Simulation summary

argutite (germanium dioxide), Feᵢ center / DD-RSH-CAM / minimum Fe–O interatomic distance in charge state +3 1.83 Å / minimum Fe–O interatomic distance in charge state +1 1.84 Å
monoclinic hafnium oxide, Fe_Hf center / r²SCAN (remark: this charge state isn't settled) / minimum Fe–O interatomic distance in charge state -3 2.11 Å / Fe off-site displacement, q = -3 0.06 Å
cubic Y2O3 in Ia-3, Fe on Y's site, on the 8a site with 6 O neighbours at a mean 2.28 Å / DD-RSH-CAM / minimum Fe–O interatomic distance in charge state +2 1.93 Å / Fe off-site displacement, q = +2 0.37 Å / minimum Fe–O interatomic distance in charge state +1 1.98 Å / Fe off-site displacement, q = +1 0.17 Å / minimum Fe–O interatomic distance in charge state 0 2.12 Å / Fe off-site displacement, q = 0 0.00 Å
hexagonal lanthanum oxide in P3̄m1, Fe_La center / r²SCAN / minimum Fe–O interatomic distance in charge state -3 1.86 Å / Fe off-site displacement, q = -3 1.02 Å